First-principles data

r²SCAN gives KNpO4 (I4mm) a net magnetic moment of 0.00 μB per atom.
r²SCAN gives Cs2FeAuF6 (Fm-3m) a magnetisation μ0M in r2SCAN of 0.00 T.
r²SCAN predicts that K3O6Sc (R-3c) has a volume of 17.8 Å³ per atom.
HSE06 gives BiLu2O2 (I4/mmm) a volume of 19.2 Å³ per atom.
PBE predicts that B6IrW (R3m) has a net magnetic moment of 0.00 μB per atom.
r2SCAN+rVV10 predicts that Br7Cr3S (P3m1) has a density of 4.57 g/cm³, an energy above competing phases of 25 meV/atom and a cohesive energy of 3.29 eV/atom.
HSE06 gives NaTe2Y (I41/amd) a theoretical least direct gap of 1.70 eV.
HSE06 gives rhombohedral Nb2O6Pb (R3m) a theoretical band gap of 4.13 eV.
r²SCAN gives Be4F6O (C2) a net magnetic moment of 0.00 μB per atom.
r²SCAN predicts that LuNi4Sb (F-43m) has a net magnetic moment of 0.30 μB per atom.
PBE predicts that Ca2LaAl3 (Cmcm) has a volume of 28.4 Å³ per atom.
r²SCAN predicts that AgO3Ru (R-3c) has a density of 6.71 g/cm³, an energy above competing phases of -19 meV/atom and a cohesive energy of 4.34 eV/atom.
r2SCAN+rVV10 predicts that FeMnSe2 (Pccm) has a theoretical band gap of 0.66 eV.
r2SCAN+rVV10 predicts that Sr(H2PO4)2·H2O (P-1) has a density of 2.57 g/cm³, an energy above competing phases of 9 meV/atom and a cohesive energy of 4.64 eV/atom.
r²SCAN gives OSb2Yb4 (I4/mmm) a bulk modulus of 60 GPa.
PBE gives BCuIr (Fddd) a bulk modulus of 193 GPa.
HSE06 gives NaSb (P212121) a net magnetic moment of 0.00 μB per atom.
r2SCAN+U gives CsFeO4Ti (P321) a volume of 19.4 Å³ per atom.
r2SCAN+rVV10 predicts that Bi3Na3Zn2 (Cmcm) has a density of 6.34 g/cm³, an energy above competing phases of 36 meV/atom, a cohesive energy of 2.07 eV/atom and a states at Fermi level of 0.087 per eV per atom.
PBE gives F5Li3Mn (P21) a density of 2.64 g/cm³ and a cohesive energy of 4.30 eV/atom.
HSEsol gives Ag2GeS4Zn (I-42m) a theoretical band gap of 1.68 eV. Experimentally, Ag2GeS4Zn (I-42m) has a band gap of 2.5 eV (tetragonal).
r²SCAN predicts that CuLaNi4Sb3 (Cmcm) has a density of 8.30 g/cm³, an energy above competing phases of 70 meV/atom, a cohesive energy of 4.18 eV/atom and a states at Fermi level of 0.59 per eV per atom.
r²SCAN predicts that LaPd5 (P6/mmm) has a formation energy of -0.59 eV per atom.
r²SCAN gives FePS (Fdd2) a theoretical band gap of 0.92 eV. In experiments on FePS (arsenopyrite type, P21/c), the band gap is 0.25 eV (ceramic, thermal gap, from resistivity above 500 K, resistivity vs temperature).